DFT results

fully strained (unrelaxed in-plane) epitaxial Pt layer on Pd(100) | PBEsol (remark: the same calculation in r2SCAN+rVV10 missed its lab check on wetting) | formation energy per atom of monolayer 1 relative to the unstrained bulk metal (negative = wetting) 0.10 eV | layer-resolved formation energy per atom, ML 2, relative to unstrained bulk metal 0.00 eV | layer-resolved formation energy per atom, ML 3, relative to unstrained bulk metal 0.00 eV | γ(1 ML/substrate) − γ(bare substrate), with μ_metal = E_bulk 0.22 J m⁻² | energy per atom to bury the first monolayer beneath the top substrate layer -0.16 eV
fully strained (unrelaxed in-plane) epitaxial Ir layer on Au(100) | PBEsol (remark: the same calculation in r2SCAN+rVV10 missed its lab check on wetting) | formation energy per atom of monolayer 1 relative to the unstrained bulk metal (negative = wetting) 2.05 eV | layer-resolved formation energy per atom, ML 2, relative to unstrained bulk metal -0.41 eV | layer-resolved formation energy per atom, ML 3, relative to unstrained bulk metal 0.27 eV | γ(1 ML/substrate) − γ(bare substrate), with μ_metal = E_bulk 3.94 J m⁻² | first-layer binding energy per atom with respect to isolated gas-phase atoms (positive if bound) 6.33 eV | energy per atom to bury the first monolayer beneath the top substrate layer -0.83 eV
pseudomorphic Zn on Mo(100) | PBEsol (remark: the same calculation in r2SCAN+rVV10 missed its lab check on wetting) | formation energy per atom of monolayer 1 relative to the unstrained bulk metal (negative = wetting) -1.19 eV | layer-resolved formation energy per atom, ML 2, relative to unstrained bulk metal 0.08 eV | layer-resolved formation energy per atom, ML 3, relative to unstrained bulk metal 0.12 eV | γ(1 ML/substrate) − γ(bare substrate), with μ_metal = E_bulk -1.95 J m⁻² | first-layer binding energy per atom with respect to isolated gas-phase atoms (positive if bound) 2.77 eV | energy per atom to bury the first monolayer beneath the top substrate layer 2.03 eV
pseudomorphic Ag on Nb(100) | r2SCAN+rVV10 (remark: this method missed its lab check on wetting) | formation energy per atom of monolayer 1 relative to the unstrained bulk metal (negative = wetting) -0.36 eV | layer-resolved formation energy per atom, ML 2, relative to unstrained bulk metal -0.15 eV | layer-resolved formation energy per atom, ML 3, relative to unstrained bulk metal 0.07 eV | γ(1 ML/substrate) − γ(bare substrate), with μ_metal = E_bulk -0.53 J m⁻² | first-layer binding energy per atom with respect to isolated gas-phase atoms (positive if bound) 3.53 eV | energy per atom to bury the first monolayer beneath the top substrate layer 1.82 eV
pseudomorphic Zn on Ta(110) | rev-vdW-DF2 (remark: the same calculation in r2SCAN+rVV10 missed its lab check on wetting) | formation energy per atom of monolayer 1 relative to the unstrained bulk metal (negative = wetting) -0.53 eV | layer-resolved formation energy per atom, ML 2, relative to unstrained bulk metal -0.01 eV | layer-resolved formation energy per atom, ML 3, relative to unstrained bulk metal 0.02 eV | γ(1 ML/substrate) − γ(bare substrate), with μ_metal = E_bulk -1.11 J m⁻² | first-layer binding energy per atom with respect to isolated gas-phase atoms (positive if bound) 1.64 eV | energy per atom to bury the first monolayer beneath the top substrate layer 1.12 eV
pseudomorphic Zn on Ir(110) | RPBE (remark: the same calculation in r2SCAN+rVV10 missed its lab check on wetting) | formation energy per atom of monolayer 1 relative to the unstrained bulk metal (negative = wetting) -1.34 eV | layer-resolved formation energy per atom, ML 2, relative to unstrained bulk metal 0.08 eV | layer-resolved formation energy per atom, ML 3, relative to unstrained bulk metal -0.11 eV | γ(1 ML/substrate) − γ(bare substrate), with μ_metal = E_bulk -2.01 J m⁻² | first-layer binding energy per atom with respect to isolated gas-phase atoms (positive if bound) 2.08 eV | energy per atom to bury the first monolayer beneath the top substrate layer 1.08 eV
fully strained (unrelaxed in-plane) epitaxial Os layer on Mo(100) | r2SCAN+rVV10 (remark: this method missed its lab check on wetting; the slab's magnetism may be an artefact) | formation energy per atom of monolayer 1 relative to the unstrained bulk metal (negative = wetting) 0.04 eV | layer-resolved formation energy per atom, ML 2, relative to unstrained bulk metal 1.19 eV | layer-resolved formation energy per atom, ML 3, relative to unstrained bulk metal 0.86 eV | γ(1 ML/substrate) − γ(bare substrate), with μ_metal = E_bulk 0.07 J m⁻² | first-layer binding energy per atom with respect to isolated gas-phase atoms (positive if bound) 8.52 eV | energy per atom to bury the first monolayer beneath the top substrate layer 0.40 eV
fully strained (unrelaxed in-plane) epitaxial Co layer on Ni(110) | RPBE (remark: the same calculation in r2SCAN+rVV10 missed its lab check on wetting) | formation energy per atom of monolayer 1 relative to the unstrained bulk metal (negative = wetting) 0.10 eV | layer-resolved formation energy per atom, ML 2, relative to unstrained bulk metal 0.03 eV | layer-resolved formation energy per atom, ML 3, relative to unstrained bulk metal -0.02 eV | γ(1 ML/substrate) − γ(bare substrate), with μ_metal = E_bulk 0.17 J m⁻² | first-layer binding energy per atom with respect to isolated gas-phase atoms (positive if bound) 4.25 eV | energy per atom to bury the first monolayer beneath the top substrate layer -0.13 eV
fully strained (unrelaxed in-plane) epitaxial Cu layer on Co(0001) | rev-vdW-DF2 (remark: the same calculation in r2SCAN+rVV10 missed its lab check on wetting) | formation energy per atom of monolayer 1 relative to the unstrained bulk metal (negative = wetting) -0.14 eV | layer-resolved formation energy per atom, ML 2, relative to unstrained bulk metal 0.00 eV | layer-resolved formation energy per atom, ML 3, relative to unstrained bulk metal 0.01 eV | γ(1 ML/substrate) − γ(bare substrate), with μ_metal = E_bulk -0.43 J m⁻² | first-layer binding energy per atom with respect to isolated gas-phase atoms (positive if bound) 3.74 eV | energy per atom to bury the first monolayer beneath the top substrate layer 0.47 eV
fully strained (unrelaxed in-plane) epitaxial Ti layer on Hf(0001) | rev-vdW-DF2 (remark: the same calculation in r2SCAN+rVV10 missed its lab check on wetting) | formation energy per atom of monolayer 1 relative to the unstrained bulk metal (negative = wetting) 0.20 eV | layer-resolved formation energy per atom, ML 2, relative to unstrained bulk metal 0.10 eV | layer-resolved formation energy per atom, ML 3, relative to unstrained bulk metal 0.15 eV | γ(1 ML/substrate) − γ(bare substrate), with μ_metal = E_bulk 0.37 J m⁻² | first-layer binding energy per atom with respect to isolated gas-phase atoms (positive if bound) 5.18 eV | energy per atom to bury the first monolayer beneath the top substrate layer -0.10 eV
pseudomorphic Au on Al(110) | PBEsol (remark: the same calculation in r2SCAN+rVV10 missed its lab check on wetting) | formation energy per atom of monolayer 1 relative to the unstrained bulk metal (negative = wetting) -0.79 eV | layer-resolved formation energy per atom, ML 2, relative to unstrained bulk metal 0.19 eV | layer-resolved formation energy per atom, ML 3, relative to unstrained bulk metal 0.02 eV | γ(1 ML/substrate) − γ(bare substrate), with μ_metal = E_bulk -1.11 J m⁻² | first-layer binding energy per atom with respect to isolated gas-phase atoms (positive if bound) 4.52 eV | energy per atom to bury the first monolayer beneath the top substrate layer 0.17 eV
fully strained (unrelaxed in-plane) epitaxial Al layer on Pd(111) | rev-vdW-DF2 (remark: the same calculation in r2SCAN+rVV10 missed its lab check on wetting) | formation energy per atom of monolayer 1 relative to the unstrained bulk metal (negative = wetting) -1.04 eV | layer-resolved formation energy per atom, ML 2, relative to unstrained bulk metal -0.13 eV | layer-resolved formation energy per atom, ML 3, relative to unstrained bulk metal 0.06 eV | γ(1 ML/substrate) − γ(bare substrate), with μ_metal = E_bulk -2.52 J m⁻² | first-layer binding energy per atom with respect to isolated gas-phase atoms (positive if bound) 4.39 eV | energy per atom to bury the first monolayer beneath the top substrate layer -0.82 eV
fully strained (unrelaxed in-plane) epitaxial Re layer on V(110) | RPBE (remark: the same calculation in r2SCAN+rVV10 missed its lab check on wetting) | formation energy per atom of monolayer 1 relative to the unstrained bulk metal (negative = wetting) -0.26 eV | layer-resolved formation energy per atom, ML 2, relative to unstrained bulk metal 0.48 eV | layer-resolved formation energy per atom, ML 3, relative to unstrained bulk metal 0.25 eV | γ(1 ML/substrate) − γ(bare substrate), with μ_metal = E_bulk -0.64 J m⁻² | first-layer binding energy per atom with respect to isolated gas-phase atoms (positive if bound) 7.30 eV | energy per atom to bury the first monolayer beneath the top substrate layer -0.14 eV
fully strained (unrelaxed in-plane) epitaxial Fe layer on Ag(100) | RPBE (remark: the same calculation in r2SCAN+rVV10 missed its lab check on wetting) | formation energy per atom of monolayer 1 relative to the unstrained bulk metal (negative = wetting) 1.45 eV | layer-resolved formation energy per atom, ML 2, relative to unstrained bulk metal -0.19 eV | layer-resolved formation energy per atom, ML 3, relative to unstrained bulk metal 0.05 eV | γ(1 ML/substrate) − γ(bare substrate), with μ_metal = E_bulk 2.62 J m⁻² | first-layer binding energy per atom with respect to isolated gas-phase atoms (positive if bound) 2.82 eV | energy per atom to bury the first monolayer beneath the top substrate layer -0.56 eV
fully strained (unrelaxed in-plane) epitaxial Ti layer on Ir(110) | PBEsol (remark: the same calculation in r2SCAN+rVV10 missed its lab check on wetting) | formation energy per atom of monolayer 1 relative to the unstrained bulk metal (negative = wetting) -1.92 eV | layer-resolved formation energy per atom, ML 2, relative to unstrained bulk metal 0.30 eV | layer-resolved formation energy per atom, ML 3, relative to unstrained bulk metal -0.08 eV | γ(1 ML/substrate) − γ(bare substrate), with μ_metal = E_bulk -2.96 J m⁻² | first-layer binding energy per atom with respect to isolated gas-phase atoms (positive if bound) 7.74 eV | energy per atom to bury the first monolayer beneath the top substrate layer -0.21 eV
fully strained (unrelaxed in-plane) epitaxial W layer on Pt(111) | r2SCAN+rVV10 (remark: this method missed its lab check on wetting; the slab's magnetism may be an artefact) | formation energy per atom of monolayer 1 relative to the unstrained bulk metal (negative = wetting) 0.46 eV | layer-resolved formation energy per atom, ML 2, relative to unstrained bulk metal 0.35 eV | layer-resolved formation energy per atom, ML 3, relative to unstrained bulk metal 0.42 eV | γ(1 ML/substrate) − γ(bare substrate), with μ_metal = E_bulk 1.11 J m⁻² | first-layer binding energy per atom with respect to isolated gas-phase atoms (positive if bound) 7.89 eV | energy per atom to bury the first monolayer beneath the top substrate layer -1.12 eV
fully strained (unrelaxed in-plane) epitaxial W layer on Pd(110) | rev-vdW-DF2 (remark: the same calculation in r2SCAN+rVV10 missed its lab check on wetting) | formation energy per atom of monolayer 1 relative to the unstrained bulk metal (negative = wetting) 1.11 eV | layer-resolved formation energy per atom, ML 2, relative to unstrained bulk metal 0.16 eV | layer-resolved formation energy per atom, ML 3, relative to unstrained bulk metal 0.46 eV | γ(1 ML/substrate) − γ(bare substrate), with μ_metal = E_bulk 1.64 J m⁻² | first-layer binding energy per atom with respect to isolated gas-phase atoms (positive if bound) 7.62 eV | energy per atom to bury the first monolayer beneath the top substrate layer -1.20 eV
fully strained (unrelaxed in-plane) epitaxial W layer on Al(110) | r2SCAN+rVV10 (remark: this method missed its lab check on wetting) | formation energy per atom of monolayer 1 relative to the unstrained bulk metal (negative = wetting) 2.00 eV | layer-resolved formation energy per atom, ML 2, relative to unstrained bulk metal 0.16 eV | layer-resolved formation energy per atom, ML 3, relative to unstrained bulk metal 0.50 eV | γ(1 ML/substrate) − γ(bare substrate), with μ_metal = E_bulk 2.85 J m⁻² | first-layer binding energy per atom with respect to isolated gas-phase atoms (positive if bound) 6.35 eV | energy per atom to bury the first monolayer beneath the top substrate layer -1.83 eV
pseudomorphic Ti on W(110) | r2SCAN+rVV10 (remark: this method missed its lab check on wetting) | formation energy per atom of monolayer 1 relative to the unstrained bulk metal (negative = wetting) -0.75 eV | layer-resolved formation energy per atom, ML 2, relative to unstrained bulk metal 0.04 eV | layer-resolved formation energy per atom, ML 3, relative to unstrained bulk metal 0.09 eV | γ(1 ML/substrate) − γ(bare substrate), with μ_metal = E_bulk -1.70 J m⁻² | first-layer binding energy per atom with respect to isolated gas-phase atoms (positive if bound) 5.63 eV | energy per atom to bury the first monolayer beneath the top substrate layer 0.52 eV
pseudomorphic Os on Rh(110) | rev-vdW-DF2 (remark: the same calculation in r2SCAN+rVV10 missed its lab check on wetting) | formation energy per atom of monolayer 1 relative to the unstrained bulk metal (negative = wetting) 0.76 eV | layer-resolved formation energy per atom, ML 2, relative to unstrained bulk metal -0.02 eV | layer-resolved formation energy per atom, ML 3, relative to unstrained bulk metal 0.24 eV | γ(1 ML/substrate) − γ(bare substrate), with μ_metal = E_bulk 1.18 J m⁻² | first-layer binding energy per atom with respect to isolated gas-phase atoms (positive if bound) 7.95 eV | energy per atom to bury the first monolayer beneath the top substrate layer -0.67 eV
fully strained (unrelaxed in-plane) epitaxial Mo layer on Mg(0001) | RPBE (remark: the same calculation in r2SCAN+rVV10 missed its lab check on wetting) | formation energy per atom of monolayer 1 relative to the unstrained bulk metal (negative = wetting) 2.55 eV | layer-resolved formation energy per atom, ML 2, relative to unstrained bulk metal -0.83 eV | layer-resolved formation energy per atom, ML 3, relative to unstrained bulk metal 1.10 eV | γ(1 ML/substrate) − γ(bare substrate), with μ_metal = E_bulk 4.52 J m⁻² | first-layer binding energy per atom with respect to isolated gas-phase atoms (positive if bound) 3.10 eV | energy per atom to bury the first monolayer beneath the top substrate layer -0.91 eV
fully strained (unrelaxed in-plane) epitaxial Mg layer on Ta(100) | rev-vdW-DF2 (remark: the same calculation in r2SCAN+rVV10 missed its lab check on wetting) | formation energy per atom of monolayer 1 relative to the unstrained bulk metal (negative = wetting) -0.76 eV | layer-resolved formation energy per atom, ML 2, relative to unstrained bulk metal 0.00 eV | layer-resolved formation energy per atom, ML 3, relative to unstrained bulk metal 0.00 eV | γ(1 ML/substrate) − γ(bare substrate), with μ_metal = E_bulk -1.12 J m⁻² | first-layer binding energy per atom with respect to isolated gas-phase atoms (positive if bound) 2.13 eV | energy per atom to bury the first monolayer beneath the top substrate layer 2.56 eV
pseudomorphic Ti on bare TiN(111), ending in Ti | PBEsol (remark: the same calculation in r2SCAN+rVV10 missed its lab check on wetting; the slab's magnetism may be an artefact) | formation energy per atom of monolayer 1 relative to the unstrained bulk metal (negative = wetting) -0.03 eV | layer-resolved formation energy per atom, ML 2, relative to unstrained bulk metal -0.05 eV | layer-resolved formation energy per atom, ML 3, relative to unstrained bulk metal 0.08 eV | γ(1 ML/substrate) − γ(bare substrate), with μ_metal = E_bulk -0.05 J m⁻² | first-layer binding energy per atom with respect to isolated gas-phase atoms (positive if bound) 5.85 eV
fully strained (unrelaxed in-plane) epitaxial Ni layer on Pd(110) | RPBE (remark: the same calculation in r2SCAN+rVV10 missed its lab check on wetting; the program warned about an electronic state; the slab's magnetism may be an artefact) | formation energy per atom of monolayer 1 relative to the unstrained bulk metal (negative = wetting) 0.20 eV | γ(1 ML/substrate) − γ(bare substrate), with μ_metal = E_bulk 0.29 J m⁻² | first-layer binding energy per atom with respect to isolated gas-phase atoms (positive if bound) 3.93 eV